First-principles data

NaCl-type MnN, Bi substitutional on Mn, 1 in 16 by DFT-LDA (remark: not the ground state; doubtful: it includes the strain energy of another functional's geometry) => substitution energy E_sub 5.82 eV